Simulation summary

With DD-PBE0, we obtain for oxygen vacancy in amorphous In–Ga–Zn–O (In:Ga:Zn = 3:2:1) (Δμ = 0 relative to ½O2, E_F = CBM, sample 6 with 174 atoms) (remark: a learned potential made the glass; not checked against measurements) a formation energy E^f[X^q] of the lowest-energy site, q = +2 of 2.33 eV.

Calculations on the recoil ejection of Cl from the surface of initially bare Mo(100), then modified (added Cl: 2.5 per nm²) (kick along the outward normal to the Cl atom, which has 2 Cl-Mo bonds to the surface and is outermost, 0.79 nm² cell at 0 K, one trajectory after a recoil of 4.989 eV) with r²SCAN molecular dynamics (remark: the fragment may still share charge with the slab where its flight was stopped) yield a normal component of the Cl kinetic energy after 10.13 fs of 4.24 eV, a normal component of the Cl kinetic energy after 22.11 fs of 3.09 eV, a normal component of the Cl kinetic energy after 36.32 fs of 2.15 eV, a normal component of the Cl kinetic energy after 50.33 fs of 1.58 eV and a normal component of the Cl kinetic energy after 70.07 fs of 1.16 eV.